Computed values

## SrTl₂ [P6₃/mmc, #194], after r2SCAN structural relaxation
r2SCAN + SOC + Boltzmann transport with a constant mean free path results
remark: not checked against measurements
orbital MR (B ⊥ I, Bλ = 100 T nm, three-axis average): 3.0 %
orbital MR (B ⊥ I, Bλ = 1000 T nm, three-axis average): 130 %
longitudinal orbital magnetoresistance Δρ/ρ at Bℓ = 100 T nm, averaged over three axes: 0.86 %
longitudinal orbital magnetoresistance Δρ/ρ at Bℓ = 1000 T nm, averaged over three axes: 17 %

## Cs4Au7Sn2 [R-3m], r2SCAN structure
r2SCAN + Boltzmann transport with a constant mean free path results
remark: not checked against measurements
orbital MR (B ⊥ I, Bλ = 100 T nm, three-axis average): 1.4 %
orbital MR (B ⊥ I, Bλ = 1000 T nm, three-axis average): 37 %
longitudinal orbital magnetoresistance Δρ/ρ at Bℓ = 100 T nm, averaged over three axes: 1.0 %
longitudinal orbital magnetoresistance Δρ/ρ at Bℓ = 1000 T nm, averaged over three axes: 31 %

## ζ-CoZn₁₃, r²SCAN geometry, cell setting with c < b < a
r2SCAN + Boltzmann transport with a constant mean free path results
remark: not checked against measurements
orbital MR (B ⊥ I, Bλ = 100 T nm, three-axis average): 2.7 %
orbital MR (B ⊥ I, Bλ = 1000 T nm, three-axis average): 52 %
longitudinal orbital magnetoresistance Δρ/ρ at Bℓ = 100 T nm, averaged over three axes: 1.3 %
longitudinal orbital magnetoresistance Δρ/ρ at Bℓ = 1000 T nm, averaged over three axes: 22 %

## BaRhIn₂ [Cmcm, #63], r²SCAN geometry, a < c < b setting
r2SCAN + SOC + Boltzmann transport with a constant mean free path results
remark: not checked against measurements
orbital MR (B ⊥ I, Bλ = 100 T nm, three-axis average): 2.5 %
orbital MR (B ⊥ I, Bλ = 1000 T nm, three-axis average): 62 %
longitudinal orbital magnetoresistance Δρ/ρ at Bℓ = 100 T nm, averaged over three axes: 0.85 %
longitudinal orbital magnetoresistance Δρ/ρ at Bℓ = 1000 T nm, averaged over three axes: 13 %

## PdHg [P2₁3, #198], after r2SCAN structural relaxation
HSE06 + Boltzmann transport with a constant mean free path results
remark: not checked against measurements
orbital MR (B ⊥ I, Bλ = 100 T nm, three-axis average): 2.6 %
orbital MR (B ⊥ I, Bλ = 1000 T nm, three-axis average): 63 %
longitudinal orbital magnetoresistance Δρ/ρ at Bℓ = 100 T nm, averaged over three axes: 2.0 %
longitudinal orbital magnetoresistance Δρ/ρ at Bℓ = 1000 T nm, averaged over three axes: 42 %

## Lu2NiSn6 [Cmmm], r2SCAN structure, axes a < c < b
PBEsol + Boltzmann transport with a constant mean free path results
remark: not checked against measurements
orbital MR (B ⊥ I, Bλ = 100 T nm, three-axis average): 3.2 %
orbital MR (B ⊥ I, Bλ = 1000 T nm, three-axis average): 80 %
longitudinal orbital magnetoresistance Δρ/ρ at Bℓ = 100 T nm, averaged over three axes: 1.4 %
longitudinal orbital magnetoresistance Δρ/ρ at Bℓ = 1000 T nm, averaged over three axes: 22 %

## MoP [P-6m2, #187], after r2SCAN structural relaxation
r2SCAN + Boltzmann transport with a constant mean free path results
remark: not checked against measurements
orbital MR (B ⊥ I, Bλ = 100 T nm, three-axis average): 0.17 %
orbital MR (B ⊥ I, Bλ = 1000 T nm, three-axis average): 7.8 %
longitudinal orbital magnetoresistance Δρ/ρ at Bℓ = 100 T nm, averaged over three axes: 0.050 %
longitudinal orbital magnetoresistance Δρ/ρ at Bℓ = 1000 T nm, averaged over three axes: 3.0 %

## Zr5CSb3 [P63/mcm], r2SCAN structure
r2SCAN + Boltzmann transport with a constant mean free path results
remark: not checked against measurements
orbital MR (B ⊥ I, Bλ = 100 T nm, three-axis average): 4.6 %
orbital MR (B ⊥ I, Bλ = 1000 T nm, three-axis average): 100 %
longitudinal orbital magnetoresistance Δρ/ρ at Bℓ = 100 T nm, averaged over three axes: 2.6 %
longitudinal orbital magnetoresistance Δρ/ρ at Bℓ = 1000 T nm, averaged over three axes: 39 %

## ScRhSi₂ [Pnma, #62], r²SCAN meta-GGA geometry, axes labelled c, a, b from longest to shortest
r2SCAN + SOC + Boltzmann transport with a constant mean free path results
remark: not checked against measurements
orbital MR (B ⊥ I, Bλ = 100 T nm, three-axis average): 3.5 %
orbital MR (B ⊥ I, Bλ = 1000 T nm, three-axis average): 81 %
longitudinal orbital magnetoresistance Δρ/ρ at Bℓ = 100 T nm, averaged over three axes: 1.3 %
longitudinal orbital magnetoresistance Δρ/ρ at Bℓ = 1000 T nm, averaged over three axes: 19 %

## Pt2Sn3 [P63/mmc], r2SCAN structure
HSE06 + Boltzmann transport with a constant mean free path results
remark: not checked against measurements
orbital MR (B ⊥ I, Bλ = 100 T nm, three-axis average): 1.3 %
orbital MR (B ⊥ I, Bλ = 1000 T nm, three-axis average): 37 %
longitudinal orbital magnetoresistance Δρ/ρ at Bℓ = 100 T nm, averaged over three axes: 0.62 %
longitudinal orbital magnetoresistance Δρ/ρ at Bℓ = 1000 T nm, averaged over three axes: 9.6 %

## CsCl-type RuSi [Pm-3m], r2SCAN structure
LAK + Boltzmann transport with a constant mean free path results
remark: not checked against measurements
orbital MR (B ⊥ I, Bλ = 100 T nm, three-axis average): 1.9 %
orbital MR (B ⊥ I, Bλ = 1000 T nm, three-axis average): 45 %
longitudinal orbital magnetoresistance Δρ/ρ at Bℓ = 100 T nm, averaged over three axes: 1.5 %
longitudinal orbital magnetoresistance Δρ/ρ at Bℓ = 1000 T nm, averaged over three axes: 20 %

## pyrite-type RhSe₂ [Pa-3, #205], after r2SCAN structural relaxation
PBEsol + Boltzmann transport with a constant mean free path results
remark: not checked against measurements
orbital MR (B ⊥ I, Bλ = 100 T nm, three-axis average): 2.0 %
orbital MR (B ⊥ I, Bλ = 1000 T nm, three-axis average): 36 %
longitudinal orbital magnetoresistance Δρ/ρ at Bℓ = 100 T nm, averaged over three axes: 1.0 %
longitudinal orbital magnetoresistance Δρ/ρ at Bℓ = 1000 T nm, averaged over three axes: 20 %